HSE06@PBE gives hafnium germanate (R-3m) a computed lowest direct band-gap energy E_dir of 6.166 eV. HSE06@PBE predicts that Ge3Si3N8 (P-6) (at 5 GPa) has a computed lowest direct band-gap energy E_dir of 4.771 eV. LDA (VWN) predicts that alpha-magnesium hydride has a computed lowest direct band-gap energy E_dir of 4.279 eV. PBEsol gives a 2D sheet of tungsten diselenide a computed lowest direct band-gap energy E_dir of 1.704 eV. PBE0@PBE gives ordered K1.5Na0.5SO4 (P-3m1) (at 5 GPa) a computed lowest direct band-gap energy E_dir of 8.976 eV. HSE06 gives titanium dioxide (P42/nmc) (on the lattice of HfO2) a computed lowest direct band-gap energy E_dir of 3.596 eV. When unstrained TiO2 (anatase, I41/amd) is measured, the smallest direct gap is 3.5 eV. HSE06 predicts that MoSSe (P-6m2) has a computed lowest direct band-gap energy E_dir of 1.218 eV. PBE0 predicts that anatase-type tin dioxide (I41/amd) has a computed lowest direct band-gap energy E_dir of 4.494 eV. Measurements on SnO2 (rutile, P42/mnm) find a band gap of 3.5 eV.